Computed values

Cu3AlTe4 (I-42m), neutral Al vacancy, 32-atom cell by HISS => average DOS within approximately ±0.4 eV of the Fermi level 0.531 states/eV per atom
Hf$_2$Zr$_2$Al$_3$ (Cmmm), neutral aluminum antisite on the hafnium site (AlHf), 28-atom simulation cell by r²SCAN => average DOS within approximately ±0.4 eV of the Fermi level 0.568 states/eV per atom
Ti$_5$Te$_4$ (I4/m) by WC => average DOS within approximately ±0.4 eV of the Fermi level 0.827 states/eV per atom
Fe$_3$Co$_4$ (I4/mmm), neutral cobalt antisite on the iron site (CoFe) (site 1 of 2), 35-atom simulation cell by PBEsol => average DOS within approximately ±0.4 eV of the Fermi level 0.851 states/eV per atom, DOS spin polarization near E$_F$ -58.85 %, net μ$_{spin}$ per cell 72.97 Bohr magnetons, largest local magnetic moment (spin contribution) 2.722 Bohr magnetons
TaWS$_2$Se$_2$ (Pm) by LDA => average DOS within approximately ±0.4 eV of the Fermi level 0.373 states/eV per atom
TiAgAl2 (I-4m2) by SOGGA => average DOS within approximately ±0.4 eV of the Fermi level 0.800 states/eV per atom
MnRh4NiGa2 (P4/mmm), Zn substituting for Ni, 1 in 4 by r²SCAN => average DOS within approximately ±0.4 eV of the Fermi level 0.466 states/eV per atom, DOS spin polarization near E$_F$ 10.50 %, net μ$_{spin}$ per cell 24.62 Bohr magnetons, largest local magnetic moment (spin contribution) 3.922 Bohr magnetons
Ru9Ir (P-6m2), Au substituting for Ru (site 3 of 5), 11.1% Au by SCAN+rVV10 (remark: doubtful: the average over energy may be far from the value at the Fermi level itself, and can even change the other way) => average DOS within approximately ±0.4 eV of the Fermi level 0.787 states/eV per atom
Hf$_4$NbCN$_4$ (R3m) by LDA => average DOS within approximately ±0.4 eV of the Fermi level 0.320 states/eV per atom
Ga$_5$Al$_3$N$_6$P$_2$ (Cm), magnesium at the aluminum position (MgAl) (site 3 of 3), site fraction 1/6 by r²SCAN => average DOS within approximately ±0.4 eV of the Fermi level 0.054 states/eV per atom
hexagonal Nb2WCN2 (P-6m2, hexagonal), substitutional F impurity at the N site, 1 out of 8 by r2SCAN-L => average DOS within approximately ±0.4 eV of the Fermi level 0.321 states/eV per atom
Pd$_2$CuAl$_4$ (P4/mmm), tin at the aluminum position (SnAl), site fraction 1/16 by PBEsol => average DOS within approximately ±0.4 eV of the Fermi level 0.289 states/eV per atom